WSi2 (I4/mmm), Si on W's site paired with one W vacancy; RPBE (remark: the same calculation in r2SCAN missed its lab check on diffusion in compounds; a lower path may exist; may not be converged with the cell's size); sum of defect formation energy and basal-plane migration barrier, stoichiometric crystal at 300 °C: 9.36 eV; defect formation energy plus migration barrier along the c axis, stoichiometric crystal at 300 °C: 11.26 eV
tetragonal molybdenum disilicide (I4/mmm), silicon self-interstitial (Si_i); r²SCAN (remark: this method missed its lab check on diffusion in compounds; may not be converged with the cell's size); sum of defect formation energy and basal-plane migration barrier, stoichiometric crystal at 300 °C: 5.43 eV